r²SCAN+rVV10 run on shorted SrRuO3(001)/PbTiO3(001)/SrRuO3(001) MFM stack (tetragonal P4mm ferroelectric, SrO electrode termination), 17 cation planes thick, ending in TiO2, at -2% biaxial strain, cubic perovskite SrRuO3 strained to fit the film, abrupt single-domain model, at the interface that the polarization points away from (remark: not checked against measurements) finished: out-of-plane separation Δz between the film's outermost cations and the electrode's terminating plane = 2.21 angstrom, rumpling of the electrode's first atomic plane = 0.34 angstrom, areal charge density σ of the nearer electrode half from Bader analysis = 2.88 e/nm², average Bader charge of the film's outermost O atoms = -1.28 e, furthest extent of the film's oxygen beyond its last cation layer towards the electrode = 0.32 angstrom
r²SCAN+rVV10 run on wurtzite AlN (0001) film sandwiched between short-circuited SrO-terminated SrMoO3(001) electrodes, 8 cation planes thick, cubic perovskite SrMoO3 strained to fit the film, single domain, at the interface that the polarization points toward (remark: not checked against measurements; an electrode reconstructed; an interface reacted) finished: out-of-plane separation Δz between the film's outermost cations and the electrode's terminating plane = 2.36 angstrom, rumpling of the electrode's first atomic plane = 0.92 angstrom, areal charge density σ of the nearer electrode half from Bader analysis = -3.16 e/nm², average Bader charge of the film's outermost N atoms = -2.41 e, furthest extent of the film's nitrogen beyond its last cation layer towards the electrode = -0.26 angstrom
r²SCAN+rVV10 run on shorted MFM capacitor with a Pca21 ZrO2(001) ferroelectric layer and SrVO3(001) electrodes (SrO termination), 8 cation planes thick, cubic perovskite SrVO3 strained to fit the film, abrupt single-domain model, polarization counted from cubic fluorite, at the interface that the polarization points toward (remark: not checked against measurements; the electrode is strained by up to 6.3%) finished: out-of-plane separation Δz between the film's outermost cations and the electrode's terminating plane = 2.32 angstrom, rumpling of the electrode's first atomic plane = 0.56 angstrom, areal charge density σ of the nearer electrode half from Bader analysis = -1.43 e/nm², average Bader charge of the film's outermost O atoms = -1.35 e, furthest extent of the film's oxygen beyond its last cation layer towards the electrode = 0.24 angstrom
r²SCAN+rVV10 run on wurtzite AlN (0001) film sandwiched between short-circuited IrO2-terminated SrIrO3(001) electrodes, 8 cation planes thick, cubic perovskite SrIrO3 strained to fit the film, single domain, at the interface that the polarization points toward (remark: not checked against measurements; an electrode reconstructed; an interface reacted) finished: out-of-plane separation Δz between the film's outermost cations and the electrode's terminating plane = 2.09 angstrom, rumpling of the electrode's first atomic plane = 3.74 angstrom, areal charge density σ of the nearer electrode half from Bader analysis = -8.79 e/nm², average Bader charge of the film's outermost N atoms = -2.20 e, furthest extent of the film's nitrogen beyond its last cation layer towards the electrode = 2.73 angstrom
r²SCAN+rVV10 run on a shorted capacitor of polar (Pca21) Hf0.5Zr0.5O2 (111) between Ru(0001) electrodes, 6 cation planes thick, ordered alloy, hcp Ru strained to fit the film, abrupt single-domain model, polarization counted from cubic fluorite, with Al in place of all the outermost cations and 1/2 O removed for each outermost cation at its top interface, polarized toward the top interface, at the interface that the polarization points toward (remark: not checked against measurements) finished: out-of-plane separation Δz between the film's outermost cations and the electrode's terminating plane = 2.41 angstrom, rumpling of the electrode's first atomic plane = 0.11 angstrom, areal charge density σ of the nearer electrode half from Bader analysis = -1.61 e/nm², average Bader charge of the film's outermost O atoms = -1.36 e, furthest extent of the film's oxygen beyond its last cation layer towards the electrode = 1.01 angstrom
r²SCAN+rVV10 run on tetragonal P4mm PbTiO3(001) ferroelectric capacitor with Pt(001) electrodes under short-circuit boundary conditions, 16 cation planes thick, ending in TiO2 below and PbO above, fcc Pt strained to fit the film, abrupt single-domain model, polarized away from the top interface, at the interface that the polarization points toward (remark: not checked against measurements) finished: out-of-plane separation Δz between the film's outermost cations and the electrode's terminating plane = 2.02 angstrom, rumpling of the electrode's first atomic plane = 0.03 angstrom, areal charge density σ of the nearer electrode half from Bader analysis = -1.67 e/nm², average Bader charge of the film's outermost O atoms = -1.17 e, furthest extent of the film's oxygen beyond its last cation layer towards the electrode = -0.30 angstrom
r²SCAN+rVV10 run on shorted SrRuO3(001)/BaTiO3(001)/SrRuO3(001) MFM stack (tetragonal P4mm ferroelectric, RuO2 electrode termination), 17 cation planes thick, ending in BaO, cubic perovskite SrRuO3 strained to fit the film, abrupt single-domain model, with La in place of all the outermost cations at its top interface, polarized away from the top interface, reached by spontaneous reversal from the opposite polarity, at the interface that the polarization points toward (remark: not checked against measurements) finished: out-of-plane separation Δz between the film's outermost cations and the electrode's terminating plane = 1.95 angstrom, rumpling of the electrode's first atomic plane = 0.02 angstrom, areal charge density σ of the nearer electrode half from Bader analysis = -2.28 e/nm², average Bader charge of the film's outermost O atoms = -1.19 e, furthest extent of the film's oxygen beyond its last cation layer towards the electrode = -0.14 angstrom
r²SCAN+rVV10 run on RhAl(110)/w-GaN(0001)/RhAl(110) heterostructure under short-circuit boundary conditions, 8 cation planes thick, CsCl-type RhAl strained to fit the film, abrupt single-domain model, at the interface that the polarization points toward (remark: not checked against measurements; the electrode is strained by up to 7.4%) finished: out-of-plane separation Δz between the film's outermost cations and the electrode's terminating plane = 2.46 angstrom, rumpling of the electrode's first atomic plane = 0.18 angstrom, areal charge density σ of the nearer electrode half from Bader analysis = -1.28 e/nm², average Bader charge of the film's outermost N atoms = -1.58 e, furthest extent of the film's nitrogen beyond its last cation layer towards the electrode = -0.66 angstrom